Simulation summary

cubic antiperovskite Li₃OI
functional: r2SCAN+rVV10
density: 3.90 g/cm³
energy above competing phases: 104 meV/atom
cohesive energy: 3.48 eV/atom

Na₂UAs₂ (space group P3̄m1)
functional: r2SCAN
density: 5.70 g/cm³
energy above competing phases: -2 meV/atom
cohesive energy: 3.48 eV/atom
states at Fermi level: 0.47 per eV per atom